DFT results

| Formula | System | Theory | Remark | Result |
|---|---|---|---|---|
| unsupported (100) nanosheet comprising 6 cationic layers of antipolar Pbca-Hf0.5Zr0.5O2 | indices based on a 10.0 × 5.2 × 5.1 Å unit cell, alternating Hf/Zr layers, 2 substitution(s) of 2 F for one O per 27 Å² on each side | PBEsol on r2SCAN+rVV10 geometries | not checked against measurements; the bare film is only metastable | formation energy of the F-substituted slab from the clean slab and HF with loss of H2O, per O replaced by 2 F (negative if favourable) -2.274 eV |
| unsupported (100) nanosheet comprising 6 cationic layers of orthorhombic Pbcn-ZrO2 | planes indexed using lattice constants 5.0, 5.6, 5.2 Å, after adsorption of 1 H2O on each face of the 29 Å² cell | r2SCAN+rVV10 | this method missed its lab check; the Pbcn crystal isn't quite a minimum; the bare film is only metastable | energy of adsorption on the initially bare film, per H2O (negative when energetically favoured) -2.370 eV |